formula & system & theory & remark & mean Bader charge after the modification (surface O bonded to 1 H of the added atoms) [e] \\
\hline
initially bare rutile TiO2(110), after adsorbing 7.8 HBr per nm² & 1.15 nm² cell & r2SCAN+rVV10 & a rebuilt layer, which a real surface needn't reach; sensitive to the slab's thickness & -1.21 \\